Calculated properties

CoSnPb in Ima2; GGA-PBEsol (remark: doubtful: the cell and its end members may not have kept one structure); excess enthalpy over a mechanical mixture of I4/mcm CoSn2 and I4/mcm CoPb2: 23.00 meV/atom